crystal & symmetry & system & theory & remark & defect formation enthalpy ΔH_f [eV] \\
\hline
Zr2TiAu & P4/mmm & neutral Zr vacancy, 32-atom cell, from the pure elements & HSE06 & doubtful: it includes the strain energy of another functional's geometry & 2.23 \\
InAl5N3As3 & Cm & neutral V(As) (site 1 of 3), relative to the pure elements, supercell of 36 atoms & r2SCAN+D3(BJ) & doubtful: it includes the strain energy of another functional's geometry & 2.35 \\
intermetallic NbRuRhPt & Pmmm & neutral V(Rh), relative to the pure elements, supercell of 32 atoms & LDA & doubtful: it includes the strain energy of another functional's geometry & 3.29 \\
intermetallic Mg4Ag3 & R-3 & neutral V(Ag), 28-atom supercell, Ag-rich conditions & PET-OMat-S (machine-learned potential) & - & 0.85 \\
hafnium germanide Hf3Ge & P1 & neutral V(Hf) (next to 3 Ge and 10 Hf), 32-atom supercell, Hf-rich conditions & HSE06 & doubtful: it includes the strain energy of another functional's geometry & 3.26 \\
hafnium tantalum vanadium carbide HfTa2VC3 & R3m & neutral v(Ta) (site 1 of 2), relative to the pure elements, supercell of 28 atoms & r2SCAN & - & 4.07 \\
intermetallic UCu5 & F-43m & neutral Cu(U), 24-atom supercell, U-rich conditions & SOGGA & doubtful: it includes the strain energy of another functional's geometry & -0.47 \\
cadmium mercury telluride CdHgTe2 & P21/c & neutral V(Te) (site 2 of 2), relative to the pure elements, supercell of 32 atoms & LDA & doubtful: it includes the strain energy of another functional's geometry & 1.51 \\
MgCu2P2O8 & C2 & neutral Cu vacancy (site 1 of 2), 52-atom cell, from the pure elements & MACE-MPA-0+D3(BJ) (machine-learned potential) & - & 1.40 \\
intermetallic SrY2Ni4Ga2 & C2/m & neutral V(Ni) (8-fold site), relative to the pure elements, supercell of 27 atoms & r2SCAN+rVV10 & - & 0.89 \\
Au1 Sn3 Te4 & R3m, No. 160 & neutral Te-on-Au antisite, pure-element reservoirs, 32-atom supercell & PBEsol & - & 0.48 \\
intermetallic Rb3KNa2Bi2 & P3m1 & neutral Li(i), relative to the pure elements, supercell of 32 atoms & TM & doubtful: it includes the strain energy of another functional's geometry & 0.58 \\
TaNb2AsP2 & Imm2 & neutral As(i), relative to the pure elements, supercell of 48 atoms & r2SCAN & - & 4.55 \\
InAl3As3Sb & C2 & neutral As vacancy (next to 2 Al and 2 In), 48-atom cell, from the pure elements & TM & doubtful: it includes the strain energy of another functional's geometry & 2.99 \\
Ir7Rh & Fm-3m & neutral Rh vacancy, 32-atom cell, Rh-rich & r2SCAN & doubtful & 1.84 \\
tantalum ruthenium boride TaRuB & Pmma & neutral V(B) (9-fold site), relative to the pure elements, supercell of 36 atoms & MACE-MPA-0 (machine-learned potential) & - & 2.19 \\
potassium lanthanum tantalum oxide KLa2TaO6 & R3 & neutral V(O) (3-fold site), relative to the pure elements, supercell of 30 atoms & HSE06 & doubtful: it includes the strain energy of another functional's geometry & 6.41 \\
gallium aluminum arsenide GaAlAs2 & P3m1 & neutral V(Ga) (site 1 of 3), relative to the pure elements, supercell of 48 atoms & r2SCAN+D3(BJ)-ATM & doubtful: it includes the strain energy of another functional's geometry & 3.79 \\
SiGe & Amm2 & neutral Ge interstitial, under +1.5% of biaxial strain in the (10-10) plane, 32-atom cell, Ge-rich & PBEsol & doubtful & 2.61 \\
In5Ga2Te5Se2 & P1 & neutral V(Se) (next to 6 In), relative to the pure elements, supercell of 42 atoms & r2SCAN & doubtful & 1.66 \\
InAlB2P4 & Pmm2 & neutral Al-on-P antisite (site 2 of 3), 32-atom cell, from the pure elements & PBEsol & - & 1.13 \\
IrCo3Si2 & Pmc21 & neutral Ir-on-Co antisite (next to 4 Si), 24-atom cell, from the pure elements & r2SCAN & - & 0.00 \\
InGa5AsSb5 & P3m1 & neutral Sb vacancy (site 5 of 5), 36-atom cell, from the pure elements & optB88-vdW & doubtful: it includes the strain energy of another functional's geometry & 0.83 \\
hafnium zirconium niobium nitride HfZr3NbN5 & R3m & neutral V(Zr) (site 3 of 3), relative to the pure elements, supercell of 30 atoms & r2SCAN & - & 2.48 \\
cadmium tin oxide Cd6SnO8 & Fm-3m & neutral O(i), relative to the pure elements, supercell of 30 atoms & PBEsol & - & 1.44 \\
intermetallic BaLa2Zn3 & P4/mmm & neutral V(Zn) (13-fold site), relative to the pure elements, supercell of 24 atoms & WC & doubtful: it includes the strain energy of another functional's geometry & 0.96 \\
Zn4S3Te & Cm & neutral V(Te) (site 1 of 2), relative to the pure elements, supercell of 32 atoms & rev-vdW-DF2 & doubtful: it includes the strain energy of another functional's geometry & 2.45 \\
SnGeTe2 & C2 & neutral Te(Ge) (site 1 of 3), relative to the pure elements, supercell of 36 atoms & optB86b-vdW & doubtful: it includes the strain energy of another functional's geometry & 0.87 \\
In4GaP2Sb3 & P1 & neutral V(P) (next to 4 In), relative to the pure elements, supercell of 30 atoms & r2SCAN & - & 2.50 \\
intermetallic Fe4PtPd3 & Pmma & neutral Pd(Pt), relative to the pure elements, supercell of 32 atoms & PBEsol & - & 0.37 \\
K5AgO2Cl2 & Cmmm & neutral V(K) (14-fold site), relative to the pure elements, supercell of 30 atoms & r2SCAN & - & 2.22 \\
thorium iridium silicide ThIrSi3 & I4mm & neutral H(i), -2% biaxial strain in the (001) plane of the ordered structure, 25-atom supercell, referenced to the pure elements & MACE-MPA-0 (machine-learned potential) & - & 0.74 \\